Calculated properties

r2SCAN molecular dynamics gives the recoil ejection of Ga from the surface of GaN(0001), with three F for every four top Ga atoms (kick along the outward normal to the Ga atom, which has 3 Ga-N and 2 Ga-F bonds to the surface and lies 1.78 Å below the highest atom, 1.05 nm² cell at 0 K, one trajectory after a recoil of 15.05 eV) a pull-back force on Ga at 71.83 fs of 1.73 eV/Å, a pull-back force on Ga at 82.99 fs of 1.95 eV/Å, a pull-back force on Ga at 97.5 fs of 1.55 eV/Å, a pull-back force on Ga at 113.29 fs of 0.57 eV/Å and a pull-back force on Ga at 126.86 fs of 0.51 eV/Å.
r2SCAN molecular dynamics gives the recoil ejection of Ga from the surface of uncovered In₀.₅Ga₀.₅As(110) substrate (kick 25° from the outward normal at a random open azimuth to the Ga atom with 3 Ga-As bonds to the surface, 0.84 Å below the highest atom, 1.46 nm² cell at 0 K, single trajectory after a 7.027 eV recoil) a pull-back force on Ga at 13.35 fs of 1.87 eV/Å, a pull-back force on Ga at 26.7 fs of 2.50 eV/Å, a pull-back force on Ga at 44.28 fs of 0.63 eV/Å, a pull-back force on Ga at 60.37 fs of 0.85 eV/Å, a pull-back force on Ga at 77.48 fs of 0.98 eV/Å and a pull-back force on Ga at 99.28 fs of 0.93 eV/Å.